Calculated properties

| Formula | Functional | Remark | Schottky barrier height for electrons [eV] | Schottky barrier height for holes [eV] |
|---|---|---|---|---|
| P6_3/mmc NiSb(10-10) contact to Fm-3m SrO(100) | r²SCAN+rVV10 with HSE06 band edges | this method failed a lab check: a barrier's change between two metals on one substrate | 3.55 | 1.22 |
| InAs(001)–ErAs interface | r²SCAN with HSE06 band edges | this method failed a lab check: a barrier's change between two contacts on one III–V crystal; this method failed a lab check: a barrier's change between two nitrides or other such compounds on Si or Ge; 4f levels left out | -0.121 | 0.370 |